gas-phase reaction Hf(CH3O)3Cp + Si(NH2)4 → Hf(CH3O)3(NH2) + Si(NH2)3(cyclo[CHCHCHCHCH]), second reactant: a molecular model of an amino group; surface modeled: silicon nitride by PW6B95-D3(BJ)//ωB97X-D3(BJ) (remark: not checked against measurements) => molar reaction enthalpy ΔrH at T = 298 K 135.2 kJ mol⁻¹
the gas-phase ligand exchange Ti(CH3)Cl3 + Si2H6 → TiH(CH3)Cl2 + SiH3SiH2Cl by CCSD(T)//ωB97X-D3(BJ) (remark: not checked against measurements) => molar reaction enthalpy ΔrH at T = 298 K 112.0 kJ mol⁻¹
the gas-phase protolysis Al(C2H5)3 + N2H4 → Al(NH2NH)(C2H5)2 + C2H6 by PW6B95-D3(BJ)//ωB97X-D3(BJ) => molar reaction enthalpy ΔrH at T = 298 K -117.4 kJ mol⁻¹
gas-phase reaction GeMe3(NHiPr) → GeHMe3 + HN=CMe2 by PBE0-D3(BJ) (remark: not checked against measurements) => ΔH(298 K) of reaction 92.2 kJ mol⁻¹, reaction entropy at a temperature of 298 K and a pressure of 1 bar 166 J/(mol K)
the gas-phase reaction MoOI3 → MoI3 + O by rev-vdW-DF2//PBE0-D3(BJ) (remark: not checked against measurements) => enthalpy change for the reaction at 298 K 680.5 kJ mol⁻¹
gas-phase reaction CoCp2 + H2 → CoCpH + CpH by CCSD(T)//PBE0-D3(BJ) (remark: not checked against measurements; a ground state's spin is unsure; a large T1 diagnostic) => ΔH(298 K) of reaction 214.9 kJ mol⁻¹
gas-phase reaction Si(NHtBu)(NMe2)3 → Si(NH2)(NMe2)3 + Me2C=CH2 by PBE0-D3(BJ) (remark: not checked against measurements) => ΔH(298 K) of reaction 67.7 kJ mol⁻¹, reaction entropy at a temperature of 298 K and a pressure of 1 bar 202 J/(mol K)
gas-phase reaction WH2Cp2 → WH2Cp + Cp by ωB97M(2)//PBE0-D3(BJ) (remark: not checked against measurements; far from the other functionals; a ground state's spin is unsure) => enthalpy change for the reaction at 298 K 580.8 kJ mol⁻¹